amorphous Al2O3 with 7.2 OH per nm², MoO2Cl2 adsorbed on a full inhibitor layer of methanesulfonic acid (bound by MeSO3H + OH* → CH3SO3* + H2O; 3.6 per nm²), 1.11 nm² cell
functional: transition-state theory on rev-vdW-DF2//r2SCAN+rVV10
remark: not checked against measurements; one patch of a glass that a learned potential made; the slab has a lower form; with estimated vibrations
log10 of the rate constant of molecular desorption in s⁻¹ (250 °C): 12.0

Hf0.5Zr0.5O2 (polar orthorhombic, Pca2_1) with Al on 6.25% of cation sites and O-site vacancies of which 1.56% of O sites are compensating and 3.12% uncompensated, stress-free, one quasi-random Hf15Zr15Al2O61 cell, single domain, axis 1 the long one and 3 along the polarization as counted from fluorite
functional: r2SCAN meta-GGA
remark: not checked against measurements
elastic constant C44: 70 GPa
elastic constant C55: 50 GPa
elastic constant C66: 101 GPa

gaseous NiHI, name: hydridoiodonickel
functional: ωB97M-V without VV10//ωB97X-D3(BJ)
remark: not checked against measurements
mean static electronic polarizability: 10.0 Å³

Pt3 cluster adsorbed on the bare TiN(111) surface with Ti termination, lowest flat-lying form
functional: DFT (PBEsol)
remark: includes a change of the slab's own moment; the slab's magnetism may be an artefact
shortest Pt-Pt distance within the cluster: 2.82 Å
shortest distance to a surface Ti atom: 2.44 Å
net Bader charge on the cluster: -2.98 e
net Hirshfeld spin moment on the cluster: 0.0 μB
adhesion energy against the free cluster frozen in this shape (positive if bound): 17.28 eV